First-principles data

Within HSE06, neutral antisite W on the Ta sublattice (WTa) (next to 9 Ta and 5 W) in Ta4W3 (space group I4/mmm) (35-atom host supercell) is found to have a density of states within about 0.4 eV of the Fermi level of 0.673 states/eV per atom.
Within r2SCAN, a Pd dopant on an Au site (PdAu) in AuAg2 (space group Fddd) (1 in every 8 substituted) is found to have a density of states within about 0.4 eV of the Fermi level of 0.288 states/eV per atom.